According to r²SCAN+D3(BJ), C2N2Na2OS (space group No. 6) (remark: doubtful) has a hole mass (harmonic mean over directions) of 2.176 m_e.
According to SevenNet-0 (machine-learned potential), YCu4Zn2 (space group I4/mmm) (+0.75% biaxial strain in the (001) plane) has an energy relative to the unstrained cell of 0.887 meV/atom and a mean in-plane stress, positive in tension of 1.238 GPa.